First-principles data

Within r2SCAN+rVV10, the reaction Ga-O + HBr → Ga-Br + H-O of one molecule with one Ga-O bond in amorphous Ga2O3 (at one 2.01 Å bond picked as typical, with the attacked Ga bonded to 6 O, and the leaving O to 3 Ga at angles of 107° and 131° to the bond, in the product) (remark: a learned potential made the glass; other bonds change too; the molecule falls apart with no barrier) is found to have a Bader effective charge of the Ga being attacked of 1.91 e, a q_Bader(leaving O) of -1.28 e, a Bader charge q of the Br from the incoming molecule of -0.53 e and a net atomic charge of the transferred H from Bader analysis of 0.60 e.

Within r²SCAN, O at the Σ9 symmetric tilt GB in bcc W with boundary plane (114) and tilt axis [1-10] (interstitial solute, 2.35×10¹⁴ atoms/cm²) is found to have a minimum O-W internuclear distance of 2.08 Å, a net atomic charge of the O solute from Bader analysis of -1.28 e and a dilation normal to the GB plane relative to the clean GB of 0.12 Å.

Within r2SCAN with a full core hole, an O atom (neighbours In at 2.08 Å (which has 6 O), In at 2.12 Å (6 O), In at 2.19 Å (6 O)) in amorphous In-Ga oxide (In:Ga = 2:1) (defect-free, quenched sample 8, 1 eV broadening, energy scale calibrated to ZnO's measured peak) (remark: such values missed their lab check; a learned potential made the glass) is found to have an O K-edge absorption onset at a cross section of 0.25 Mb of 531.22 eV, a center of mass of the O K-edge XAS spectrum between 528 and 548 eV of 538.40 eV, a X-ray absorption peak energy Ep (O K edge, 1st of 3 peaks) of 532.7 eV, an absorption peak position E_peak at the O K edge (peak 2 of 3) of 539.1 eV and an O K-edge absorption peak energy (3rd of 3 peaks) of 547.5 eV.

Within ωB97M-V/SMD//B3LYP-D4, the aqueous cleavage of the Si-P bond of SiF3-PH2 (a cluster model of phosphorus-doped silicon) by HF (3 further explicit waters, etchant at 1 mol/L, associative path) (remark: this method missed its lab check; the change with temperature is unreliable) is found to have a Gibbs free energy of activation ΔG‡ at 80 °C for the greatest climb from the reactants or any previously reached minimum of 48.1 kJ/mol and a log10 of the Eyring rate constant per bond (s⁻¹) at 80 °C and 1 M etchant of 5.7.

tetragonal (P42/nmc) ZrO2 with Nd on 6.25% of the cation sites and compensating vacancies on 1.56% of the O sites (clamped to the polar phase's (111) plane at +2% biaxial strain, in its own lowest orientation, one quasi-random Zr30Nd2O63 cell) was studied in PBEsol (remark: not checked against measurements; the tetragonal cell is distorted, and is tetragonal only on average), where its smallest pseudocubic lattice constant equals 5.132 Å, its intermediate pseudo-cubic cell parameter equals 5.133 Å and its largest of the three pseudocubic cell lengths equals 5.253 Å.

Within HSE06, oxygen interstitial near the heterointerface of an amorphous HfO2 film on amorphous InGa3Zn2O8 (3.4 Å deep in the a-HfO2 layer measured from interface 2, with bonds to 2 Hf and 1 O when charged +2, and to 3 Hf when charged -2) (remark: one site in one model; includes a wider rearrangement of the stack; not converged with the cell's size; this method missed its lab check) is found to have an effective correlation energy U for defect charge q = +1 of 0.80 eV.

Within HSE06-D3(BJ)//r2SCAN+rVV10, the reaction Al-N-H* + SiH2I2 → Al-N-SiH2I* + HI (next cycle's ligand exchange; following N-H* + AlMe3 → N-AlMe2* + CH4 and then N-AlMe2* + NH3 → N-AlMe(NH2)* + CH4 and then N-AlMe(NH2)* + NH3 → N-Al(NH2)2* + CH4; the grafted Al is bonded to one N and two NH2 of the surface) on (0001) surface of β-Si3N4 covered with NH2 (6.0 nm⁻²) and NH (6.0 nm⁻²) (simulation cell of area 1.50 nm²) (remark: the saddle covers only a later part of the step) is found to have a computed thin-slab Eg at the TS including surface states of 3.79 eV.

Within rev-vdW-DF2//r2SCAN+rVV10, the reaction O-Ti(C5Me5)(OMe)2* + H2O → O-Ti(C5Me5)(OH)(OMe)* + MeOH (co-reactant's ligand exchange; following O-H* + Ti(C5Me5)(OMe)3 → O-Ti(C5Me5)(OMe)2* + MeOH; the grafted Ti is bonded to one O of the surface) on hydroxylated anatase TiO2(001), with 4.7 terminal OH per nm² (1.28 nm² cell) (remark: not checked against measurements) is found to have a reactant adsorption energy (negative if bound) of -0.73 eV, a ΔE_rxn from the separated reactants to the separated products of 0.08 eV, an energy of the adsorbed products relative to the separated reactants, before desorption of -0.06 eV and a ΔE_des of the gaseous product of 0.15 eV.